First-principles data

* TiCuAgF8 in No. 156, 16 GPa: BEEF-vdW (remark: doubtful) magnetic moment 0.01 Bohr magnetons per atom